DFT results

initially bare hexagonal La2O3(0001), after adsorbing 3.3 HBr per nm², 1.20 nm² cell
functional: r2SCAN+rVV10
remark: a rebuilt layer, which a real surface needn't reach; from a provisional projection
mean H-O ICOHP for added H bonded to 1 O: -9.39 eV
mean BO(H–O) by ICOBI, added H bonded to 1 O: 0.82